First-principles data

(101)-oriented α-cristobalite SiO2 with a single-silanol surface concentration of 4.9 × 10¹⁴ cm⁻², intact adsorbed GaEt3, adsorption density 0.61 nm⁻²
functional: r²SCAN on r²SCAN+rVV10 geometries
change in the vacuum energy level from the adsorbate-free to the adsorbate-covered surface: 0.02 eV

clean α-Al2O3(0001), reacted SiMe2(NMe2)2 (split into C4H12NSi (on Al and O) and C2H6N (on Al)), adsorption density 0.73 nm⁻²
functional: r²SCAN on r²SCAN+rVV10 geometries
remark: other products may be lower
change in the vacuum energy level from the adsorbate-free to the adsorbate-covered surface: -0.26 eV

amorphous HfO2 surface at a coverage of 6.7 F atoms per nm², intact adsorbed aniline, adsorption density 0.84 nm⁻²
functional: r²SCAN on r²SCAN+rVV10 geometries
remark: one small patch, and a learned potential made the glass; the surface is metastable, as it has a lower form
change in the vacuum energy level from the adsorbate-free to the adsorbate-covered surface: -0.91 eV

Si(100)-(2×1), with one F on each dimer atom, reacted AlMe3 (split into C2H6AlF (with F from the slab, on F) and CH3 (on Si)), coverage 0.85 per nm²
functional: r²SCAN on r²SCAN+rVV10 geometries
remark: other products may be lower
change in the vacuum energy level from the adsorbate-free to the adsorbate-covered surface: -0.68 eV